{"formula": "a free-standing (-111) film of 6 cation layers cut from monoclinic (P21/c) ZrO2", "case": "bare, doped with 1 N for O and 1 F for O per 44 Å² cell, dopants in the middle layers", "xc": "r²SCAN+rVV10", "remark": "not checked against measurements", "mean cation coordination number of F": 3, "mean distance from F to its bonded neighbours [angstrom]": 2.210, "avg. F partial charge (Bader) [e]": -0.81, "mean cation coordination number of N": 4, "mean distance from N to its bonded neighbours [angstrom]": 2.120, "avg. N partial charge (Bader) [e]": -1.68}